Sr4Co6WO16 (Fmm2) by PBE+U -> largest spin moment on one atom 2.950 μB